Computed values

compound, space group, method, result
As2Dy2Ni, #194, DFT (r2SCAN), "band centre from the Fermi level (filled shells, As 4p) -3.21 eV"
BiCu3S4, #31, DFT (r2SCAN), "band centre from the Fermi level (filled shells, S 3p) -3.67 eV"
CuInS3Ti, #63, DFT (r2SCAN), "band centre from the Fermi level (filled shells, Ti 3d) -3.37 eV; electrons per atom (filled shells, S 3p) 4.7; band centre from the Fermi level (filled shells, S 3p) -3.86 eV"
KS2U, #166, r²SCAN+rVV10, "band centre from the Fermi level (filled shells, S 3p) -4.03 eV"
GeRbSnTe3, #63, r²SCAN+rVV10, "band centre from the Fermi level (filled shells, Ge 4s) -8.75 eV; electrons per atom (filled shells, Ge 4p) 2.4; electrons per atom (filled shells, Te 5s) 1.8; band centre from the Fermi level (filled shells, Te 5s) -11.28 eV; electrons per atom (filled shells, Te 5p) 4.4; band centre from the Fermi level (filled shells, Te 5p) -2.70 eV"
Cr3MnSe8Tl3, #166, DFT (r2SCAN), "band centre from the Fermi level (filled shells, Cr 3d) -2.30 eV; electrons per atom (filled shells, Se 4p) 4.6; band centre from the Fermi level (filled shells, Se 4p) -2.90 eV"
rocksalt NpSb, -, r²SCAN+rVV10, "band centre from the Fermi level (filled shells, Sb 5p) -2.31 eV"
Au2InTe4, I41/amd, r²SCAN+rVV10, "band centre from the Fermi level (filled shells, Te 5s) -11.61 eV; electrons per atom (filled shells, Te 5p) 4.3; band centre from the Fermi level (filled shells, Te 5p) -3.12 eV"
La6Ge2Bi3Te, C2/m, r²SCAN+rVV10, "band centre from the Fermi level (filled shells, Te 5s) -11.34 eV; electrons per atom (filled shells, Te 5p) 4.4; band centre from the Fermi level (filled shells, Te 5p) -3.12 eV"
InNiSe3Ti, #11, DFT (r2SCAN), "band centre from the Fermi level (filled shells, Ti 3d) -2.51 eV; electrons per atom (filled shells, Se 4p) 4.6; band centre from the Fermi level (filled shells, Se 4p) -3.57 eV"
CGe2Pu2Tc2, #12, DFT (r2SCAN), "band centre from the Fermi level (filled shells, Ge 4s) -9.11 eV; electrons per atom (filled shells, Ge 4p) 2.7; band centre from the Fermi level (filled shells, Ge 4p) -3.10 eV; electrons per atom (filled shells, C 2p) 3.0; band centre from the Fermi level (filled shells, C 2p) -3.95 eV"
BaTe4Th, #12, r²SCAN+rVV10, "band centre from the Fermi level (filled shells, Te 5s) -11.35 eV; electrons per atom (filled shells, Te 5p) 4.5; band centre from the Fermi level (filled shells, Te 5p) -3.00 eV"
AgBr6NaSb, #149, r²SCAN+rVV10, "band centre from the Fermi level (filled shells, Br 4p) -2.29 eV"
La5P2Sn2, #64, r²SCAN+rVV10, "band centre from the Fermi level (filled shells, Sn 5p) -1.87 eV; electrons per atom (filled shells, P 3p) 3.8; band centre from the Fermi level (filled shells, P 3p) -2.67 eV"
BrHg2In, #63, r²SCAN+rVV10, "band centre from the Fermi level (filled shells, Br 4p) -3.83 eV"
Fe4GaSb12, #204, DFT (r2SCAN), "band centre from the Fermi level (filled shells, Sb 5s) -9.29 eV; electrons per atom (filled shells, Sb 5p) 3.3; band centre from the Fermi level (filled shells, Sb 5p) -3.10 eV"
Ac2CFe2Ge2, #12, DFT (r2SCAN), "band centre from the Fermi level (filled shells, Ge 4s) -8.66 eV; electrons per atom (filled shells, Ge 4p) 3.0; band centre from the Fermi level (filled shells, Ge 4p) -2.53 eV; electrons per atom (filled shells, C 2p) 3.2; band centre from the Fermi level (filled shells, C 2p) -3.32 eV"
STe2Y3, #164, r²SCAN+rVV10, "band centre from the Fermi level (filled shells, S 3p) -5.65 eV"
CLa2MgY, #123, DFT (r2SCAN), "band centre from the Fermi level (filled shells, C 2p) -1.66 eV"
AsSn2Te3Y6, #12, r²SCAN+rVV10, "band centre from the Fermi level (filled shells, Te 5p) -4.03 eV"
I2La2Te, #166, r²SCAN+rVV10, "band centre from the Fermi level (filled shells, Te 5p) -4.19 eV; electrons per atom (filled shells, I 5p) 5.2; band centre from the Fermi level (filled shells, I 5p) -4.35 eV"
Y6InP2Se3, C2/m, DFT (r2SCAN), "band centre from the Fermi level (filled shells, P 3p) -3.27 eV; electrons per atom (filled shells, Se 4p) 4.7; band centre from the Fermi level (filled shells, Se 4p) -4.62 eV"
BaLaS2, P63/mmc, r²SCAN+rVV10, "band centre from the Fermi level (filled shells, S 3p) -4.23 eV"
Br12Pb3Rb5, #189, r²SCAN+rVV10, "band centre from the Fermi level (filled shells, Br 4p) -1.45 eV"
NiRbS4U2, #63, DFT (r2SCAN), "band centre from the Fermi level (filled shells, U 5f) -0.80 eV; electrons per atom (filled shells, S 3p) 4.5; band centre from the Fermi level (filled shells, S 3p) -4.18 eV"
Sc4C2BiAs, P-6m2, DFT (r2SCAN), "band centre from the Fermi level (filled shells, Bi 6p) -3.07 eV; electrons per atom (filled shells, As 4s) 1.6; band centre from the Fermi level (filled shells, As 4s) -10.63 eV; electrons per atom (filled shells, As 4p) 3.9; band centre from the Fermi level (filled shells, As 4p) -2.58 eV"
As4La6P, #63, r²SCAN+rVV10, "band centre from the Fermi level (filled shells, As 4p) -2.47 eV; electrons per atom (filled shells, P 3p) 3.9; band centre from the Fermi level (filled shells, P 3p) -2.68 eV"
CrSnTe4, #74, r²SCAN+rVV10, "band centre from the Fermi level (filled shells, Te 5s) -10.88 eV; electrons per atom (filled shells, Te 5p) 4.3; band centre from the Fermi level (filled shells, Te 5p) -2.37 eV"
Ag3Cl8Pb, #8, r²SCAN+rVV10, "band centre from the Fermi level (filled shells, Cl 3p) -2.59 eV"
La8Bi3AsTe4, R-3m, r²SCAN+rVV10, "band centre from the Fermi level (filled shells, Te 5s) -12.08 eV; electrons per atom (filled shells, Te 5p) 4.4; band centre from the Fermi level (filled shells, Te 5p) -3.85 eV"
Sn3AsSCl, P21/m, r²SCAN+rVV10, "band centre from the Fermi level (filled shells, As 4p) -3.57 eV; electrons per atom (filled shells, S 3p) 4.6; band centre from the Fermi level (filled shells, S 3p) -4.16 eV; electrons per atom (filled shells, Cl 3p) 5.4; band centre from the Fermi level (filled shells, Cl 3p) -4.61 eV"
Ba2BiInSb, #11, r²SCAN+rVV10, "band centre from the Fermi level (filled shells, Sb 5p) -2.09 eV"